Calculated properties

perovskite YGaO3, (001) face, 10.5 Å thick film by PBEsol -> electron affinity (EA) 3.38 eV
4H-SiC [P63mc], (10-10) surface, 8.0 Å film, hydrogen-capped by PBEsol -> electron affinity (EA) 2.37 eV
ordered GaTe0.5Se0.5 [P6_3mc, hexagonal], 2D sheet, 2 layers thick by HSE06+D3 (remark: doubtful) -> electron affinity (EA) 4.22 eV
ordered Hf0.25Zr0.75S2 [R-3m, rhombohedral], 2D sheet, 3 layers thick by LDA -> electron affinity (EA) 5.70 eV